{"formula": "Al3GaO6", "sg": "No. 7", "case": "Au_i", "xc": "r2SCAN, against HSE06's band edges", "donor transition level below the conduction band minimum [eV]": 1.81, "deepest defect level measured from the nearest band edge [eV]": 2.35}
{"formula": "TaAlO4", "sg": "No. 13", "case": "Cu_i", "xc": "r2SCAN, against HSE06's band edges", "donor transition level below the conduction band minimum [eV]": 0.89, "deepest defect level measured from the nearest band edge [eV]": 2.45}
{"formula": "Al3GaSb2As2", "sg": "No. 115", "case": "H_i", "xc": "r2SCAN+rVV10, against HSE06's band edges", "donor transition level below the conduction band minimum [eV]": 1.17, "acceptor level above the VBM [eV]": 0.38, "deepest defect level measured from the nearest band edge [eV]": 0.38, "formation energy of interstitial H⁺ with the Fermi level at the valence band maximum [eV]": 1.48}
{"formula": "GeSi5C6", "sg": "No. 156", "case": "H_i", "xc": "r2SCAN+rVV10, against HSE06's band edges", "donor transition level below the conduction band minimum [eV]": 1.12, "acceptor level above the VBM [eV]": 1.49, "deepest defect level measured from the nearest band edge [eV]": 1.12}
{"formula": "HfTiO4", "sg": "I41md", "case": "interstitial H", "xc": "r2SCAN, against HSE06's band edges", "donor transition level below the conduction band minimum [eV]": 0.55, "deepest defect level measured from the nearest band edge [eV]": 0.55, "defect formation energy of the +1 hydrogen interstitial at the valence band edge with respect to gaseous H2 [eV]": -2.01}
{"formula": "YMgScO4", "sg": "Pnma", "case": "interstitial Ar", "xc": "r2SCAN, against HSE06's band edges", "donor transition level below the conduction band minimum [eV]": 2.95, "deepest defect level measured from the nearest band edge [eV]": 1.85}
{"formula": "AgPN2", "sg": "I-42d", "case": "Pd on Ag's site", "xc": "r2SCAN, against HSE06's band edges", "donor transition level below the conduction band minimum [eV]": 2.53, "acceptor level above the VBM [eV]": 2.53, "deepest defect level measured from the nearest band edge [eV]": 0.84, "acceptor PL peak energy [eV]": 2.06, "classical capture barrier [eV]": 2.31}
{"formula": "Ga3Be2Hg2Cu3Te10", "sg": "No. 5", "case": "H_i", "xc": "r2SCAN+rVV10, against HSE06's band edges", "donor transition level below the conduction band minimum [eV]": 0.84, "acceptor level above the VBM [eV]": 0.52, "deepest defect level measured from the nearest band edge [eV]": 0.52, "formation energy of interstitial H⁺ with the Fermi level at the valence band maximum [eV]": 1.37}
{"formula": "NbHf2O2N3", "sg": "No. 63", "case": "Al_Hf", "xc": "r2SCAN, against HSE06's band edges", "donor transition level below the conduction band minimum [eV]": 1.82, "Al acceptor ionization energy [eV]": 0.72, "deepest defect level measured from the nearest band edge [eV]": 0.72}
{"formula": "Sc2BeTe4", "sg": "No. 62", "case": "H_i", "xc": "r2SCAN+rVV10, against HSE06's band edges", "donor transition level below the conduction band minimum [eV]": 0.83, "acceptor level above the VBM [eV]": 0.39, "deepest defect level measured from the nearest band edge [eV]": 0.39, "formation energy of interstitial H⁺ with the Fermi level at the valence band maximum [eV]": 1.36}
{"formula": "YB3O6", "sg": "No. 72", "case": "H_i", "xc": "r2SCAN, against HSE06's band edges", "donor transition level below the conduction band minimum [eV]": 3.38, "acceptor level above the VBM [eV]": 3.55, "deepest defect level measured from the nearest band edge [eV]": 3.38, "defect formation energy of the +1 hydrogen interstitial at the valence band edge with respect to gaseous H2 [eV]": -1.53}
{"formula": "In2AlSb3", "sg": "Cmc21", "case": "interstitial H", "xc": "r2SCAN+rVV10, against HSE06's band edges", "donor transition level below the conduction band minimum [eV]": 0.67, "acceptor level above the VBM [eV]": 0.33, "deepest defect level measured from the nearest band edge [eV]": 0.33, "formation energy of interstitial H⁺ with the Fermi level at the valence band maximum [eV]": 1.52}
{"formula": "HfMgO3", "sg": "No. 33", "case": "Cl_i", "xc": "r2SCAN, against HSE06's band edges", "donor transition level below the conduction band minimum [eV]": 4.30, "acceptor level above the VBM [eV]": 2.15, "deepest defect level measured from the nearest band edge [eV]": 2.15}
{"formula": "In2Tl2K2RbI7", "sg": "No. 139", "case": "H_i", "xc": "r2SCAN, against HSE06's band edges", "donor transition level below the conduction band minimum [eV]": 1.38, "deepest defect level measured from the nearest band edge [eV]": 1.14, "acceptor level above the VBM [eV]": 1.14}
{"formula": "ZnHgBr4", "sg": "No. 82", "case": "Se_Br", "xc": "r2SCAN+rVV10, against HSE06's band edges", "donor transition level below the conduction band minimum [eV]": 2.06, "acceptor level above the VBM [eV]": 1.80, "deepest defect level measured from the nearest band edge [eV]": 1.39, "acceptor PL peak energy [eV]": 1.41, "classical capture barrier [eV]": 1.26}
{"formula": "ReMo4TaS12", "sg": "No. 174", "case": "H_i", "xc": "a hydrogen-like model (on r2SCAN+rVV10's band mass)", "remark": "a hydrogen-like estimate", "donor transition level below the conduction band minimum [eV]": 0.05, "deepest defect level measured from the nearest band edge [eV]": 0.05}